{"formula": "Ta₂Mn₂IrRh₃", "sg": "Fmmm", "xc": "DFT (PBEsol)", "E_mix (ref. TaMnIr₂ and TaMnRh₂, both P4/mmm) [meV per atom]": -3.452, "Poisson's ratio (Voigt–Reuss–Hill average)": 0.278, "polycrystalline longitudinal sound velocity [km s⁻¹]": 5.442, "transverse elastic wave velocity in the polycrystal [km s⁻¹]": 3.020, "θD from the mean sound velocity [K]": 416.0}